DFT results

Formula  Space group  System  Theory  Remark  Result  measured
HfMo2N3  P-6m2  -  PBE  doubtful: it includes the strain energy of another functional's geometry  ΔHf -0.74 eV atom⁻¹  -
Zn₃HgS₂Se₂  Cm  uniaxially strained by -1.5% along [100]  r2SCAN  -  longest Hg–X distance (X = first-shell neighbor) 2.634 Å; mean lateral strain ε_lat 0.441 %  -
TaMoN₂  P4/mmm  -  PBEsol  doubtful  DOS near EF (about ±0.2 eV) 0.565 states/eV per atom  -
Pd₂TiTaSi₄  Pm  at 10 gigapascals  LDA  -  DOS near EF (about ±0.2 eV) 0.413 states/eV per atom  -
Mo₂W₅N₇  P6̄m2  -  r2SCAN  -  calculated VBM–CBM gap 0.00 eV  -
cubic ZrO2  Fm-3m  -  r2SCAN+rVV10  -  elastic stiffness constant C44 72.44 GPa; isotropic Poisson ratio (VRH) 0.306; polycrystalline longitudinal elastic wave velocity vl 8.178 km s⁻¹; polycrystalline transverse sound velocity 4.319 km s⁻¹; elastic Debye temperature θD 647.7 K  C44 = 60 GPa (cubic, single crystal), Poisson's ratio = 0.31 (cubic, 298 K); ZrO2 (phase not stated): longitudinal speed of sound = 7020 m/s (ceramic, sample density 5.70 g/cm3), transverse speed of sound = 3660 m/s (ceramic, sample density 5.70 g/cm3)
AlScO₃  R32  -  r2SCAN0  -  calculated VBM–CBM gap 7.57 eV  -
SbInSe₂Te  R3m  -  PBE+D3(BJ)  without LO-TO splitting  top zone-centre optical mode 186 1/cm  -